Simulation summary

* ordered In0.5Ga1.5O3 (R3), -1.5% uniaxial strain along [0001]: DFT (PBEsol) average strain perpendicular to the loading direction 0.363 %
* Ag6InSn (P4/mmm), -2% uniaxial strain along [001]: DFT (PBEsol) average strain perpendicular to the loading direction 0.938 %